{"formula": "MgMnF4", "sg": "P21/c", "xc": "r²SCAN+U", "elastic constant (C11) [GPa]": 132, "elastic constant (C12) [GPa]": 84.4, "elastic constant (C13) [GPa]": 68.8, "elastic constant (C22) [GPa]": 129, "elastic constant (C23) [GPa]": 78.4, "elastic constant (C33) [GPa]": 164}
{"formula": "La2Y3Rh2", "sg": "C2/m", "xc": "r²SCAN", "elastic constant (C44) [GPa]": 22.3, "elastic constant (C55) [GPa]": 18.6, "elastic constant (C66) [GPa]": 24.7, "elastic constant (C15) [GPa]": 2.4, "elastic constant (C25) [GPa]": -1.8, "elastic constant (C35) [GPa]": -3.4}